Simulation summary

HfBeGe(112̄0) slab in P6̄m2 by DFT (PBEsol) → work function 4.64 eV
GeSiSe₃ in C2/m by r2SCAN meta-GGA → r2SCAN electronic dielectric constant 7.35
La2AcRhO7 in Cmcm by r2SCAN meta-GGA → D_calc 7.34 g/cm^3, decomposition energy (negative if stable) 18 meV per atom, cohesive energy per atom 6.14 eV per atom
MgVSiO4 in Pnma by r2SCAN+U → bulk elastic modulus 136 GPa